gaseous SnCl3(OSiMe3), name: trichloro(trimethylsiloxo)tin | ωB97M-V without VV10//ωB97X-D3(BJ) | permanent electric dipole moment: 1.90 D
W_Ga+F near the a-SiO2/a-InGaZnO4 interface (model 2), distance from interface 1 into the amorphous InGaZnO4: 4.0 Å | DFT-r2SCAN (remark: one site in one model; shallow levels aren't counted; includes a wider rearrangement of the stack) | charge state stable throughout the band gap of amorphous InGaZnO4: 2 e